DFT results

Within r²SCAN on r²SCAN+rVV10 geometries, a surface O atom (bonded to H and Si; donating an H bond to O; 2.5 Å below the adsorbate-free surface's top heavy atom) beside reacted EtCOOH (split into C3H5O2 (on Si) and H (on O)) on dried amorphous SiO2 substrate with exposed, strained silicon sites and 1.4 × 10¹⁴ free OH groups per cm² (coverage 0.69 per nm²) (remark: one small patch, and a learned potential made the glass; the surface is metastable, as it has a lower form; other products may be lower) is found to have an O Bader charge (ground state) of -1.48 e and a Bader charge on core-ionised O, counting the hole's positive charge of -0.89 e.